Q: What does r²SCAN give for the (103) facet of SnIn2ZnP4 in I-42m?
A: The surface energy is 0.8 J/m².

Task: estimate the r²SCAN result for the (116) facet of BaLi2Te2 in I4/mmm.
Answer: surface energy 0.4 J/m²

Q: What does r²SCAN give for the (411) facet of In4Cr in Im-3m?
A: The surface energy is 0.7 J/m².

Task: estimate the r²SCAN result for the (10-12) facet of PtRh3LaB in P6/mmm.
Answer: surface energy 1.8 J/m²

Q: What does r²SCAN give for the (112) facet of Pt3Co8 in C2/m?
A: The surface energy is 2.1 J/m².

Task: estimate the r²SCAN result for the (10-1) facet of ordered Sr0.5Ca0.5Al2O4 in P2_1.
Answer: surface energy 1.3 J/m²

Task: estimate the r²SCAN result for the (100) facet of spinel Co2MgO4 (NM calculation).
Answer: surface energy 1.6 J/m²

Task: estimate the r²SCAN result for the (100) facet of Pd6FeTa in P4/mmm.
Answer: surface energy 1.9 J/m²

Q: What does r²SCAN give for the (10-2) facet of ZnLi2GeO4 in Pc?
A: The surface energy is 1.1 J/m².

Q: What does r²SCAN give for the (21-32) facet of Al5Mn2 in P6_3/mmc?
A: The surface energy is 1.6 J/m².

Q: What does r2SCAN+rVV10 give for the (311) surface of BiSe2 in C2/m?
A: The surface energy is 0.4 J/m².

Q: What does PBEsol give for the (10-13) facet of Al2NbTi3 in P-3m1?
A: The surface energy is 2.2 J/m².

Task: estimate the r2SCAN+rVV10 result for the (103) facet of anti-Ruddlesden–Popper Ba4As2O in I4/mmm (remark: perhaps lowered by a distortion).
Answer: surface energy 0.6 J/m²

Task: estimate the r2SCAN+rVV10 result for the (11-26) facet of ordered CdTe0.8Se0.2 in R3m.
Answer: surface energy 0.5 J/m²

Q: What does r2SCAN+rVV10 give for the (11-1) facet of uzonite (As4S5)?
A: The surface energy is 0.2 J/m².

Task: estimate the r²SCAN result for the (231) facet of Ni4Mn in I4/m.
Answer: surface energy 2.2 J/m²